Calculated properties

## AlCo2Sc8 (#12)
r²SCAN results
zz component of the Co electric-field-gradient tensor in its principal axis system: 4.64 ×10²¹ V/m²
η_Q(Co): 0.36
modulus of the cobalt nuclear quadrupole coupling e²Qq/h: 47.1 MHz
max. NQR freq. (Co): 9.96 MHz
zz component of the Al electric-field-gradient tensor in its principal axis system: 0.84 ×10²¹ V/m²
η_Q(Al): 0.20

## Tm2Mn2O7 (Fd-3m)
r2SCAN+U results
zz component of the Mn electric-field-gradient tensor in its principal axis system: 2.88 ×10²¹ V/m²
η_Q(Mn): 0.00
modulus of the manganese nuclear quadrupole coupling e²Qq/h: 23.0 MHz
max. NQR freq. (Mn): 6.89 MHz

## Sr2Fe3Sb(PO4)6 (R3)
r2SCAN+U results
zz component of the Sb electric-field-gradient tensor in its principal axis system: -1.45 ×10²¹ V/m²
η_Q(Sb): 0.00
modulus of the antimony nuclear quadrupole coupling e²Qq/h: 19.0 MHz
max. NQR freq. (Sb): 5.70 MHz

## MoGaCa2O6 (#14)
r2SCAN+U results
zz component of the Ca electric-field-gradient tensor in its principal axis system: -2.39 ×10²¹ V/m²
η_Q(Ca): 0.17
modulus of the calcium nuclear quadrupole coupling e²Qq/h: 2.35 MHz
max. NQR freq. (Ca): 0.503 MHz
zz component of the Ga electric-field-gradient tensor in its principal axis system: 5.22 ×10²¹ V/m²
η_Q(Ga): 0.10